Compound & Symmetry & Theory & Density of states within about 0.2 eV of the Fermi level [states/eV per atom] & Spin polarisation near the Fermi level [%] & Largest spin moment on one atom [μB] \\
\hline
GdSi & Pnma & GGA-PBEsol & 0.714 & -29.10 & 7.096 \\